Simulation summary

According to PBEsol ΔSCF on r2SCAN+rVV10 geometries, a surface Hf atom (bonded to 6 O, and to O of the adsorbate; 1.8 Å below the adsorbate-free surface's top heavy atom) beside intact adsorbed CO2 on hydroxylated monoclinic HfO2(-111) surface (2.3 terminal OH/nm², 2.3 bridging OH/nm²) (areal coverage of 0.76 per square nanometer) (remark: its lab check passed, but had no case like this; at best metastable, as a reacted form is lower; less sure for a transition metal in a compound) has a Hf 4f7/2 binding energy shift relative to the substrate peak of 0.20 eV.